First-principles data

(Zn, W) co-doped rutile TiO2 with 1 Zn and 1 W on Ti sites in 16 formula units, lowest arrangement found, stress-free, space group Fmm2 | r²SCAN+rVV10 (remark: not checked against measurements) | maximum displacement d_max of O from its ideal site: 0.16 angstrom